Simulation summary

When silicon at the aluminum position in AlW2TiC2 (P6_3/mmc) (substituted fraction x = 1/8) is calculated with GAM, the N(E) within ~0.4 eV of E_F is 0.457 states/eV per atom.
We ran r2SCAN on Ir substituting for Cu (site 1 of 2) in kesterite Cu2ZnSnSe4 (I-4) (1 in 10) and found that its a is 5.756 Å, its lattice constant c is 11.20 Å, its average distance from the impurity site to the 4 nearest atoms is 2.405 Å and its relative variation of the volume per atom is 0.381 %.
We ran r2SCAN on a neutral cobalt vacancy in ZnCo2Rh9 (P4/mmm) (48 atoms per supercell, pure elements as reference) and found that its defect formation energy is 1.87 eV.
When a neutral mercury vacancy in Zn4HgS5 (I-4) (40 atoms per supercell, pure elements as reference) is calculated with HSE06 (remark: doubtful: it includes the strain energy of another functional's geometry), the defect formation energy is 4.03 eV.
When a neutral aluminum vacancy (12-fold site) in Al5PtTi (P4/mmm) (28-site supercell) is calculated with PBEsol, the N(E) within ~0.4 eV of E_F is 0.449 states/eV per atom.
When the (100) surface plane of Al3Ti2 (I4/mmm) (7.0 Å thick film) is calculated with PET-OMAD-S (machine-learned potential), the surface energy γ is 1.70 J m-2.
We ran PBEsol on In8Zr3Hf3 (Amm2) and found that its E_form is -0.15 eV/atom.
When tellurium at the arsenic position in B4P2AsSb (P-4m2) (substituted fraction x = 1/8) is calculated with HSE06 (remark: doubtful: it includes the strain energy of another functional's geometry), the substitutional energy is 2.82 eV.
We ran r2SCAN+rVV10 on TaMo3Ir8Co4 (Cm) (remark: doubtful: it includes the strain energy of another functional's geometry) and found that its ΔE_mix vs. Ama2 TaIr2Co and Ama2 MoIr2Co is -3.477 meV atom⁻¹.
When a thin (001)-oriented layer of Bi4Pt2Rh (roughly 12 angstroms thick, using the ordered phase's crystallographic axes, outermost bismuth atoms replaced by tin) is calculated with r2SCAN, the N(E) within ~0.2 eV of E_F is 0.518 states/eV per atom.
When the (001) surface plane of AlVF5 (Immm) (3.8 Å thick film) is calculated with PBEsol (remark: doubtful: the cell isn't fully relaxed), the electron work function is 7.36 eV.
We ran PBEsol on phosphorus at the oxygen position (3-fold site) in La2NaC3O9F (P-6m2) (substituted fraction x = 1/27) and found that its net spin magnetisation per cell is 1 μ_B and its largest atomic spin magnetic moment is 0.218 μ_B.
We ran vdW-DF-C09 on Zn3PdRh2 (P4/mmm) and found that its N(E) within ~0.4 eV of E_F is 0.536 states/eV per atom.
We ran r2SCAN on InCu6O8 (I4/mmm) and found that its N(E) within ~0.4 eV of E_F is 0.434 states/eV per atom.
When BaSrPt2Al3 (Cm) is calculated with r2SCAN, the N(E) within ~0.4 eV of E_F is 0.453 states/eV per atom, the shear modulus (VRH average) is 34.02 GPa, the Young's modulus (Voigt–Reuss–Hill average) is 88.02 GPa, the ΔE_mix vs. C2/m Sr2Pt2Al3 and C2/m Ba2Pt2Al3 is 14.25 meV atom⁻¹, the ν (Hill average) is 0.293 and the polycrystalline P-wave velocity is 4.046 km s⁻¹.
When AlPd7Ge2 (I4/mmm) is calculated with r2SCAN+D3(BJ), the N(E) within ~0.4 eV of E_F is 0.284 states/eV per atom.